We ran scalar-relativistic r²SCAN on a free pair of neutral rubidium and ruthenium atoms (lowest-lying electronic state obtained) and found that its highest occupied orbital energy (0.3 Å apart) is -2.31 eV, its highest occupied orbital energy (0.35 Å apart) is -2.35 eV, its highest occupied orbital energy (0.4 Å apart) is -3.33 eV, its highest occupied orbital energy (0.45 Å apart) is -2.40 eV, its highest occupied orbital energy (0.5 Å apart) is -2.57 eV and its highest occupied orbital energy (0.6 Å apart) is -3.10 eV.

When the second intermediate in the aqueous cleavage of the Ge-O bond of GeCl(OH)2-OGeH3 (a cluster model of GeO2) by acid hydrolysis with H3O⁺ (3 further explicit waters, etchant at 1 mol/L, associative path; at this point: adduct) is calculated with ωB97M-V/SMD//B3LYP-D4, the Ge-O Wiberg bond order (bond to the leaving group) is 0.44, the intrinsic atomic orbital charge on the central Ge is 1.61 e and the intrinsic atomic orbital charge on the leaving O is -0.77 e.

When a Ga atom (bonded to 5 O; 3.55 Å from the defect) at interstitial H (charge -1; as H on metal; nearest metals In at 1.8 Å, In at 1.8 Å, Ga at 2.7 Å, Ga at 3.1 Å and In at 3.2 Å) in a-InGaZnO4 is calculated with DFT (r2SCAN) (remark: such values missed their lab check; a learned potential made the glass; usually not the lowest form at this charge), the quadrupole coupling C_Q of ⁷¹Ga is -9.4 MHz and the field-gradient asymmetry η is 0.87.

When a single Mo atom adsorbed on Rh(110) is calculated with transition-state theory on RPBE with PBEsol's prefactor (remark: the same calculation in r2SCAN+rVV10 missed its lab check on barriers; the adatom is metastable, as it's lower once it enters or rearranges the surface; the prefactor is assumed, and may be tenfold off), the rate per path of exchange with a surface atom (25 °C) is 2.4e+06 s⁻¹, the rate per path of exchange with a surface atom (100 °C) is 3.7e+07 s⁻¹, the rate per path of exchange with a surface atom (250 °C) is 8.4e+08 s⁻¹ and the rate per path of exchange with a surface atom (400 °C) is 4.8e+09 s⁻¹.

When a B atom (bonded to 4 H and B) of intact adsorbed B2H6 on 0.25 ML O(hcp)/Ru(0001)-(2×2) (areal coverage of 0.99 per square nanometer) is calculated with PBEsol ΔSCF on r²SCAN+rVV10 geometries (remark: its lab check passed, but had no case like this; at best metastable, as a reacted form is lower), the core-level B 1s binding energy (from the Fermi level, calibrated to one measured line) is 189.30 eV.

When C_N at the 180° (10-10) domain wall in wurtzite AlN (zigzag IDB*, -2% biaxial strain perpendicular to c, q = -1, 92 Å² of wall per defect, moving wall constrained to stay flat) is calculated with r²SCAN+rVV10 (remark: not checked against measurements; uncorrected for its images' field, which can attract the wall), the barrier for the wall to step through the defect (easier direction) is 3.579 eV, the barrier for the wall to step through the defect (harder direction) is 3.748 eV, the highest overall climb for the wall to pass the defect (easier direction) is 3.886 eV and the highest overall climb for the wall to pass the defect (harder direction) is 3.909 eV.

We ran r²SCAN-D4//ωB97X-D3(BJ) on the gas-phase dissociation triaz → (CH3)2CHNNNC(CH3)2 + H (parent molecule: the neutral radical of the 1,3-diisopropyltriazenido ligand) (remark: not checked against measurements) and found that its bond dissociation energy at 0 K is 1.77 eV.

When F-precovered Mo(110) (10.7 × 10¹⁴ F cm⁻²): N2* → 2 N* (simulation cell of 1.12 nm² in the surface plane) is calculated with harmonic transition-state theory on optB88-vdW//rev-vdW-DF2 (remark: the same calculation in rev-vdW-DF2 missed its lab check on clean surfaces' barriers; the layer has a lower arrangement that the search missed; the layer rearranges into a higher form than its reference, and a lower one may exist; any barrier to entering the layer is left out), the log10 of the reaction probability per collision from the gas (300 °C, if the layer doesn't block it) is -2.1.